DFT-r2SCAN predicts that O at the coincidence interface of Rh(111) with N-terminated TiN(111) (most stable interstitial site, one solute atom per 1.00 nm², matched at 16:13 surface cells, rotated by 13.9°, TiN strained by -0.4% and -0.4%) (remark: not checked against measurements; an idealized interface, with no sites tried inside the TiN) has an E_seg relative to an interstitial site in bulk Rh (negative if bound) of -0.22 eV.